DFT results

Q: What does HSE06 give for ZnHf2N (P63/mmc) (external pressure of 3 GPa)?
A: The D(E) averaged from about 0.2 eV below to about 0.2 eV above EF is 0.267 states/eV per atom.

Q: What does PBEsol give for Zr5Te (C2/m)?
A: The D(E) averaged from about 0.2 eV below to about 0.2 eV above EF is 1.109 states/eV per atom, the Voigt–Reuss–Hill shear modulus is 24.84 GPa, the E_VRH is 68.95 GPa, the νH is 0.388, the longitudinal wave velocity of the polycrystalline aggregate is 4.289 km/s and the transverse elastic wave velocity in the polycrystal is 1.837 km/s.

Task: estimate the SCAN result for WV2 (P-3m1).
Answer: D(E) averaged from about 0.2 eV below to about 0.2 eV above EF 1.214 states/eV per atom and mean magnitude of the group velocity on the Fermi surface 3.395 10⁵ m/s

Task: estimate the BEEF-vdW result for TiZrTe4 (P2/m) (remark: doubtful).
Answer: D(E) averaged from about 0.2 eV below to about 0.2 eV above EF 0.369 states/eV per atom

Q: What does r²SCAN+SOC give for AuPtBa2 (Amm2)?
A: The D(E) averaged from about 0.2 eV below to about 0.2 eV above EF is 0.567 states/eV per atom and the mean magnitude of the group velocity on the Fermi surface is 4.903 10⁵ m/s.

Task: estimate the HISS result for In3Al2P2Bi3 (R3m).
Answer: D(E) averaged from about 0.2 eV below to about 0.2 eV above EF 0.032 states/eV per atom

Q: What does BEEF-vdW give for Al2Ni (Cmcm)?
A: The D(E) averaged from about 0.2 eV below to about 0.2 eV above EF is 0.450 states/eV per atom.

Q: What does r2SCAN give for W3Ir (Pm-3n) (on the lattice of Cr3Ir)?
A: The D(E) averaged from about 0.2 eV below to about 0.2 eV above EF is 0.654 states/eV per atom.

Task: estimate the LDA result for Al2VZr (P4/mmm).
Answer: D(E) averaged from about 0.2 eV below to about 0.2 eV above EF 0.705 states/eV per atom

Q: What does HSE06 give for Cu4S3O (I-42m) (external pressure of 5 GPa)?
A: The D(E) averaged from about 0.2 eV below to about 0.2 eV above EF is 0.320 states/eV per atom.

Task: estimate the AM05 result for Ga2Zr3Sc (P-4m2).
Answer: D(E) averaged from about 0.2 eV below to about 0.2 eV above EF 0.857 states/eV per atom

Task: estimate the HISS result for Ti2W (I4/mmm) (+1.5% biaxial strain in the (001) plane).
Answer: D(E) averaged from about 0.2 eV below to about 0.2 eV above EF 1.042 states/eV per atom, mean magnitude of the group velocity on the Fermi surface 3.175 10⁵ m/s, strain energy Es 4.775 meV/atom and mean biaxial stress (tension positive) 2.553 GPa

Task: estimate the LDA result for GeSi4C4Sn (P3m1).
Answer: D(E) averaged from about 0.2 eV below to about 0.2 eV above EF 0.135 states/eV per atom

Q: What does HSE03 give for TaTiSb (I4/mmm) (sheared by +1.8% between the [001] and [110] axes)?
A: The D(E) averaged from about 0.2 eV below to about 0.2 eV above EF is 0.462 states/eV per atom, the strain energy Es is 0.705 meV/atom and the τ is 0.655 GPa.

Task: estimate the LDA result for InFe2MoN (P4/mmm).
Answer: D(E) averaged from about 0.2 eV below to about 0.2 eV above EF 0.656 states/eV per atom, near-EF spin polarization -54.79 % and maximum local spin moment 1.841 μB

Q: What does PBEsol give for α-Ta2C (P-3m1) (+2.4% shear strain between [11-20] and [1-100])?
A: The D(E) averaged from about 0.2 eV below to about 0.2 eV above EF is 0.242 states/eV per atom, the strain energy Es is 4.111 meV/atom and the τ is 3.930 GPa.

Q: What does PBEsol give for CV2 (P-3m1)?
A: The D(E) averaged from about 0.2 eV below to about 0.2 eV above EF is 0.529 states/eV per atom.

Task: estimate the WC result for Sr6AlFeO2 (Fm-3m) (-1.5% uniaxial strain along [111]).
Answer: D(E) averaged from about 0.2 eV below to about 0.2 eV above EF 1.081 states/eV per atom, near-EF spin polarization -58.40 % and maximum local spin moment 2.747 μB

Q: What does PBEsol give for CdSiN2 (I-4m2) (at the lattice parameters of CdCN2)?
A: The D(E) averaged from about 0.2 eV below to about 0.2 eV above EF is 0.091 states/eV per atom.

Q: What does LDA (VWN) give for AuLa2 (R-3m)?
A: The D(E) averaged from about 0.2 eV below to about 0.2 eV above EF is 1.617 states/eV per atom and the mean magnitude of the group velocity on the Fermi surface is 2.447 10⁵ m/s.

Task: estimate the r2SCAN result for Zr4CN3 (R-3m) (external pressure of 6 GPa).
Answer: D(E) averaged from about 0.2 eV below to about 0.2 eV above EF 0.289 states/eV per atom

Q: What does HSEsol give for MgLaCu2P2 (P-3m1)?
A: The D(E) averaged from about 0.2 eV below to about 0.2 eV above EF is 0.224 states/eV per atom, the Voigt–Reuss–Hill shear modulus is 44.35 GPa, the E_VRH is 115.1 GPa, the elastic constant C11 is 217.0 GPa, the elastic constant C12 is 66.77 GPa and the elastic constant C13 is 59.71 GPa.

Q: What does r2SCAN give for Hf2Si2TeSe (P4mm)?
A: The D(E) averaged from about 0.2 eV below to about 0.2 eV above EF is 0.165 states/eV per atom, the Voigt–Reuss–Hill shear modulus is 45.72 GPa, the E_VRH is 105.6 GPa, the elastic constant C11 is 217.1 GPa, the elastic constant C12 is 42.04 GPa and the elastic constant C13 is 25.66 GPa.

Measurements on unstrained FeGe (hexagonal, P6/mmm) find an ordered moment of 1.7 μB (for Fe, neutron diffraction).
Task: estimate the LDA result for hexagonal iron germanide (-1.5% (10-10) biaxial strain).
Answer: D(E) averaged from about 0.2 eV below to about 0.2 eV above EF 0.889 states/eV per atom, near-EF spin polarization -33.78 % and maximum local spin moment 1.599 μB